First-principles data

RPBE on r2SCAN+rVV10 geometries run on single Ru atom on free-standing monolayer 1H-WS₂ with a V_WS3 vacancy complex (one W and three neighbouring S, cut from the upper face) (remark: the same calculation in r2SCAN+rVV10 missed its lab check) finished: E_bind at the most favourable binding site, free-atom reference, positive when bound = 6.89 eV, energy relative to an adatom on the pristine sheet at its deepest site = -4.96 eV
ωB97M-V//PBE0-D3(BJ) in PySCF run on the gas-phase reaction Rh(hfac)(C2H4)2 → Rh(C2H4)2 + hfac, hfac: hexafluoroacetylacetonato (remark: not checked against measurements; unsure, as CCSD(T) disagrees) finished: bond dissociation enthalpy (BDE) at 298 K = 387.5 kJ/mol
LDA + Kubo-Greenwood on PBEsol geometries run on W₂N [I4₁/amd], Si randomly substituted for W, 12.0 defects per 100 lattice sites, i.e. 18% of the W sublattice, static lattice, directionally averaged (remark: not checked against measurements; many defects may have changed form on relaxing; not fully relaxed) finished: ρ_0 = 162 uOhm cm, concentration-normalised residual resistivity of the defects = 14 μΩ cm per % of sites
B2GP-PLYP-D3(BJ)//ωB97X-D3(BJ) run on gas-phase ion-pair formation e⁻ + GeMe2(vinyl) → GeMe2⁺ + C2H3⁻ + e⁻ (remark: not checked against measurements) finished: thermochemical reaction threshold ΔE(0 K) = 9.71 eV
r2SCAN with HSE06 band edges run on baddeleyite-type HfO₂, hydrogen incorporated on the oxygen sublattice (H_O), at the 4e position with 3 Hf and 1 O nearest neighbours, average bond length 2.19 Å, with elemental reservoirs (remark: not checked against measurements) finished: formation energy for E_F in the middle of the band gap = 4.07 eV, favoured charge state with the Fermi energy at the middle of the band gap = 1 e
HSE06 on r2SCAN+rVV10 geometries run on polar Pca2₁ phase of HfO₂ with 9.38 cat.% Ce, cell relaxed to zero stress, single Hf₂₉Ce₃O₆₄ SQS, all units switched together via the tetragonal structure finished: calculated band gap (at the transition state) = 4.03 eV
DFT (LDA) run on Ti-doped antipolar orthorhombic Pbca ZrO₂ with 6.25% of the cation sites occupied by Ti, -2% biaxial strain relative to the polar phase's (001) plane, lowest-energy orientation for this phase, one Zr₃₀Ti₂O₆₄ SQS cell (remark: not checked against measurements) finished: energy relative to the polar orthorhombic Pca2_1 film = -38.9 meV per formula unit
ωB97M-V//ωB97X-D3(BJ) run on gaseous Ti(NH2)2(NMe2)⁻, anion of: diamido(dimethylamido)titanium (remark: a ground state's spin is unsure; spin-contaminated; the ion is at best metastable) finished: ground-state multiplicity = 1
scalar-relativistic PBE0 run on an isolated pair of neutral He and Ar atoms, lowest electronic state found, head-on collision, by centre-of-mass energy (remark: the same calculation in r2SCAN missed its lab check on noble gases' repulsion below 80 eV) finished: internuclear separation at closest approach for E = 1 eV = 1.869 Å, internuclear separation at closest approach for E = 3 eV = 1.571 Å, internuclear separation at closest approach for E = 10 eV = 1.218 Å, internuclear separation at closest approach for E = 30 eV = 0.857 Å, internuclear separation at closest approach for E = 100 eV = 0.547 Å, internuclear separation at closest approach for E = 300 eV = 0.3587 Å
HSE06 on r2SCAN geometries run on amorphous indium-zinc oxide (1:2 In:Zn), interstitial H (charge 0; as H on metal; nearest metals Zn at 1.8 Å, Zn at 1.8 Å, In at 3.0 Å, In at 3.1 Å and Zn at 3.2 Å) (remark: not checked against measurements; a learned potential made the glass; the structure isn't a minimum in HSE06; this form is never the stable one in HSE06) finished: standard deviation σ of the entire In, Ga and H hyperfine pattern in ESR = 15.5 mT, rms width of the whole ESR spectrum from In, Ga and H hyperfine coupling with the dominant nucleus omitted = 4.5 mT, fractional spin participation ratio in a supercell of approximately 160 atoms = 0.051
DFT-r2SCAN run on amorphous multicomponent oxide with In, Ga and Zn cations in a mole ratio of 1:1:2, In atom (bonded to 5 O; 3.45 Å from the defect) at interstitial H (charge -1; as H on metal; nearest metals Ga at 1.6 Å, Zn at 1.9 Å, Zn at 2.3 Å, In at 3.0 Å and Zn at 3.2 Å) (remark: not checked against measurements; a learned potential made the glass; usually not the lowest form at this charge; includes a lasting rearrangement of the glass; without the cell's charged background, about 0.2 eV higher per unit of positive charge; with the core hole its sign may differ) finished: initial-state In 1s core-level binding energy shift relative to the In average in the defect-free film = -0.14 eV, initial-state indium 1s core-electron binding energy minus that of the same atom without the defect = -0.26 eV
PBEsol on r2SCAN+rVV10 geometries run on (110)-stacked superlattice of MgO and CaO, both in the sodium chloride structure, 3 and 1 cation planes in turn, stress-free, space group Pmmm, pseudocubic axes a ≤ b (remark: this method missed its lab check) finished: electronic dielectric constant along a = 3.44, ε_∞ along b = 3.44, ε_∞ along c = 3.50
r2SCAN+rVV10 run on AlMe3 adsorbed on bare Nb(110), coverage 0.81 per nm², reacted: split into AlC2H6 (on Nb) and CH3 (on Nb), 1 Al-C bond opened (remark: this method missed its lab check; counts from the monomer, though the vapour can be largely dimers; other products may be lower) finished: reaction energy for chemisorption from the gas, with reaction at the surface (negative = exothermic) = -2.68 eV
DFT-PBEsol run on zinc-blende SiGe, bromine in an interstitial position (Brᵢ), ordered alloy, lowest-energy configuration along the migration path (remark: a rival form or path lies close; not checked against measurements) finished: V_rel (q = -1, E_F = VBM) = 21.3 Å3, defect relaxation volume in charge state -1 at E_F = E_CBM = 24.4 Å3
HSE06 on r2SCAN+rVV10 geometries run on planar-constrained hexagonal h-AlN with 33.3% of the cations replaced by Mg and 16.7% by Ta, stress-free, Al₂₄Mg₁₆Ta₈N₄₈ SQS supercell, one configuration (remark: not checked against measurements) finished: energy above the wurtzite phase = -9.6 meV per formula unit
ωB97M(2)//PBE0-D3(BJ) run on gas-phase reaction Fe(allyl)2 → Fe(allyl) + allyl (remark: not checked against measurements; far from the other functionals; a ground state's spin is unsure) finished: bond dissociation enthalpy (BDE) at 298 K = 384.4 kJ/mol
DFT-HSE06 run on GaN, boron in an interstitial position (Bᵢ), at the lowest point of the migration energy curve (remark: a rival form or path lies close; not checked against measurements) finished: V_rel (q = +1, E_F = VBM) = 14.0 Å3, defect relaxation volume in charge state +1 at E_F = E_CBM = 20.1 Å3
r2SCAN+rVV10 run on Ir single atom on free-standing 1L 1H-MoS₂ with an opposite-face S divacancy at minimum separation, at 4% biaxial tensile strain, at the highest point of the minimum-energy path through the sheet finished: out-of-plane distance from the centre plane of the sheet = 0.00 Å, Bader charge of Ir = -0.74 e, Hirshfeld atomic spin moment, Ir = 0.09 μB, net spin moment = 1 μB, r_min(Ir–Mo) = 2.32 Å, E_def of the sheet = 1.73 eV
rev-vdW-DF2 run on solid Y(diglyme)(hfac)3, molecular crystal, space group Pna21, 4 formula units per primitive cell, hypothetical packing copied from the Tb analogue finished: crystal density = 1.834 g/cc, smallest of the lattice parameters a, b and c = 11.135 Å, second-smallest lattice parameter, median(a, b, c) = 12.363 Å, greatest of the three unit-cell edge lengths = 22.206 Å
r2SCAN+rVV10 run on 5L WS₂ (AbA/CaC/AbA/CaC/AbA stacking), anion positions in capital letters, lowest atomic plane first finished: Δz between the facing atomic planes of layers 1 and 2 (bottom layer = 1) = 3.132 Å, Δz between the facing atomic planes of layers 2 and 3 (bottom layer = 1) = 3.121 Å, Δz between the facing atomic planes of layers 3 and 4 (bottom layer = 1) = 3.121 Å, Δz between the facing atomic planes of layers 4 and 5 (bottom layer = 1) = 3.132 Å
DFT-r2SCAN run on InGaZnO₄ in the amorphous state, O atom (bonded to 3 Ga and 1 Zn; 2.75 Å from the defect) at an O vacancy (charge +2; the missing O was bonded to 1 In, 2 Ga and 1 Zn; nearest metals Ga at 2.3 Å, In at 2.4 Å, Ga at 2.5 Å, Ga at 2.8 Å and Zn at 2.9 Å) (remark: such values missed their lab check; a learned potential made the glass) finished: ¹⁷O C_Q = -3.08 MHz, quadrupolar asymmetry parameter η_Q = 0.56
ωB97M-V//ωB97X-D3(BJ) run on gaseous FeH2(CO), name: carbonyldihydridoiron (remark: a ground state's spin is unsure; not a one-electron transition, so may not be a spectrum's first strong band) finished: E(anion//anion) − E(anion//neutral) = -0.45 eV
RPBE ΔSCF on r2SCAN+rVV10 geometries run on bare Rh(111), O atom (bonded to C) of intact adsorbed COS, coverage 1.01 per nm² (remark: not checked against measurements; at best metastable, as a reacted form is lower) finished: BE(O 1s) + Φ(adsorbate-free surface) − BE(O 1s, O bonded to C in COS gas) = -2.80 eV
a collision-limit estimate on r2SCAN-D4//PBE0-D3(BJ) run on gas-phase reaction SeMe(OtBu) → SeMe + OtBu (remark: not checked against measurements) finished: upper limit of log10 k∞ (k∞ in s⁻¹) at 200 °C = -4.4, upper limit of log10 k∞ (k∞ in s⁻¹) at 300 °C = -0.4, upper limit of log10 k∞ (k∞ in s⁻¹) at 400 °C = 2.4
HSE06 on r2SCAN geometries run on amorphous multicomponent oxide with In, Ga and Zn cations in a mole ratio of 2:1:2, O atom (bonded to 3 In; 3.63 Å from the defect) at an O vacancy holding two H (charge 0; as two H on metals; the missing O was bonded to 1 In, 1 Ga and 2 Zn; nearest metals Zn at 2.0 Å, Zn at 2.0 Å, Ga at 2.5 Å, In at 2.8 Å and Zn at 3.1 Å) (remark: such values missed their lab check; a learned potential made the glass; includes a lasting rearrangement of the glass) finished: ¹⁷O C_Q = 5.03 MHz
DFT-r2SCAN run on alpha-quartz SiO2 [P3221], F on O's site next to a vacancy of Si, charge 0, C1 symmetry, atom: the defect's F, with 1 Si as neighbours finished: largest eigenvalue of the on-site force-constant matrix (all other atoms held fixed) = 39.0 eV/Å², middle eigenvalue of the on-site force-constant matrix with all other atoms held fixed = 3.87 eV/Å², on-site force constant along the softest direction (all other atoms fixed) = 3.09 eV/Å²
TASK on r2SCAN geometries run on 1.85 at.% B-substituted Si (Fd-3m, impurity density 9.2×10²⁰ cm⁻³), periodic dopants in charge state q = 0, undoped lattice parameters from r2SCAN, w/o SOC (remark: not checked against measurements) finished: hole–dopant scattering potential (rms matrix element × cell volume) for states 0.67 Å⁻¹ apart and 0.38 eV from the band edge = 13 eV Å³
DFT-HSE06 run on rutile TiO₂ [P4₂/mnm], vacancy–aluminum defect pair (V_O–Al_Ti), charge +2, spin 1/2, about C1 symmetry, nucleus: O with 2 Ti at 1.89 to 2.07 Å and 1 Al at 1.90 Å, 2.57 Å from the atom with the most spin finished: oxygen-17 hyperfine interaction tensor eigenvalue closest to zero = -1.65 MHz, ¹⁷O HFC principal value A_ii (second largest in magnitude) = -1.95 MHz, oxygen-17 hyperfine interaction tensor eigenvalue farthest from zero = -22.3 MHz, core-polarization contribution to the ¹⁷O isotropic hyperfine coupling constant = 5.57 MHz
r2SCAN+rVV10 run on amorphous SiCN:H dielectric whose H atomic fraction is 39% (represented by Si₃₆N₂₂C₂₈H₅₄), reaction Si-CH3 + CH3OH → Si-OCH3 + CH4 of one molecule with one Si-CH3 bond, at one 1.87 Å bond picked as typical, with the attacked Si bonded to 1 H and 3 C, and the leaving C to 3 H and 1 Si at angles of 105°, 113° and 114° to the bond, at the transition state (remark: the glass is a bond-switching model) finished: QTAIM charge of the attacked Si center = 2.73 e, Bader charge on the leaving C atom = -0.54 e, Bader charge q of the O from the incoming molecule = -1.25 e, partial charge (Bader) on the transferred H = 0.44 e
a mean-field microkinetic model on r2SCAN+rVV10//rev-vdW-DF2 (worse than guessing on published processes) run on thermal ALD of Ir on Ir(111) from Ir(EtCp)(CO)2, then O2, then H2, doses: 10 Pa for 2 s then 100 Pa for 10 s then 100 Pa for 10 s, with 5 s purges (remark: this model missed its lab check; the precursor already loosens a ligand as it lands; the model has no sink for the precursor's carbon, so any that stays limits growth; self-limited growth) finished: net growth per cycle (GPC) of Ir at 300 °C = 0.69 atoms/nm²
DFT-r2SCAN run on planar-constrained hexagonal h-AlN with 8.33% of the cations replaced by Ca and 8.33% by Si, wz (0001) in-plane lattice, ε_∥ = -2%, 1 SQS, Al₄₀Ca₄Si₄N₄₈ (remark: not checked against measurements) finished: lattice parameter a = 3.082 Å, c lattice parameter = 4.745 Å
r2SCAN+rVV10 on r2SCAN geometries run on amorphous Al₂O₃ with one added Ga atom, charge state +1, averaged over cells (remark: not checked against measurements; a learned potential made the glass; a lower path may be missing) finished: E_m (10 Å, from lowest-energy site) = 3.80 eV